DFT results

r²SCAN+U with HSE06's shift run on bismuth lanthanum titanium oxide glass (La/(Bi+La+Ti) = 0.22, Ti/(Bi+La+Ti) = 0.09) (remark: a learned potential made the glass) finished: theoretical Tauc band gap = 3.267 eV, real part of the refractive index at 633 nm = 2.291
r²SCAN with HSE06's shift run on Sb-S-Te glass (29 at.% S and 12 at.% Te, balance Sb) (remark: a learned potential made the glass; this method failed a lab check: Tauc gap, between like materials) finished: theoretical Tauc band gap = 0.584 eV
r²SCAN with HSE06's shift run on amorphous Sb37Ge32Te31 (remark: a learned potential made the glass; this method failed a lab check: Tauc gap, between like materials) finished: theoretical Tauc band gap = 0.317 eV
r²SCAN with HSE06's shift run on Te-Ge-Sb glass (40 at.% Ge and 8 at.% Sb, balance Te) (remark: a learned potential made the glass; this method failed a lab check: Tauc gap, between like materials) finished: theoretical Tauc band gap = 0.513 eV
r²SCAN with HSE06's shift run on Te-As-In glass (16 at.% As and 8 at.% In, balance Te) finished: theoretical Tauc band gap = 0.780 eV
r²SCAN with HSE06's shift run on Ge-Se-Sb glass (33 at.% Se and 18 at.% Sb, balance Ge) (remark: a learned potential made the glass; this method failed a lab check: Tauc gap, between like materials) finished: theoretical Tauc band gap = 0.417 eV
r²SCAN with HSE06's shift run on Te-Ge-Sb glass (37 at.% Ge and 14 at.% Sb, balance Te) (remark: a learned potential made the glass; this method failed a lab check: Tauc gap, between like materials) finished: theoretical Tauc band gap = 0.464 eV
r²SCAN with HSE06's shift run on Te-Ge glass (12 at.% Ge, balance Te) (remark: a learned potential made the glass; this method failed a lab check: Tauc gap, between like materials) finished: theoretical Tauc band gap = 0.583 eV
r²SCAN with HSE06's shift run on Te-S-Sb glass (38 at.% S and 13 at.% Sb, balance Te) finished: theoretical Tauc band gap = 0.884 eV, real part of the refractive index at 1550 nm = 3.527
r²SCAN+U with HSE06's shift run on amorphous Si51La34B15 oxide (remark: a learned potential made the glass) finished: theoretical Tauc band gap = 6.339 eV, real part of the refractive index at 633 nm = 1.732
r²SCAN with HSE06's shift run on Se-Sb-Ge-In glass (29 at.% Sb, 21 at.% Ge and 10 at.% In, balance Se) (remark: a learned potential made the glass; this method failed a lab check: Tauc gap, between like materials) finished: theoretical Tauc band gap = 0.545 eV
r²SCAN with HSE06's shift run on amorphous Sb50As16Te34 (remark: a learned potential made the glass; this method failed a lab check: Tauc gap, between like materials) finished: theoretical Tauc band gap = 0.409 eV
r²SCAN with HSE06's shift run on Ge-Te-Si glass (32 at.% Te and 31 at.% Si, balance Ge) (remark: a learned potential made the glass; this method failed a lab check: Tauc gap, between like materials) finished: theoretical Tauc band gap = 0.559 eV
r²SCAN with HSE06's shift run on Se-Sb-S glass (28 at.% Sb and 20 at.% S, balance Se) finished: theoretical Tauc band gap = 1.591 eV, real part of the refractive index at 1550 nm = 2.837
r²SCAN with HSE06's shift run on Te-Si glass (26 at.% Si, balance Te) (remark: a learned potential made the glass; this method failed a lab check: Tauc gap, between like materials) finished: theoretical Tauc band gap = 0.955 eV
r²SCAN with HSE06's shift run on Se-Ga glass (22 at.% Ga, balance Se) finished: theoretical Tauc band gap = 1.426 eV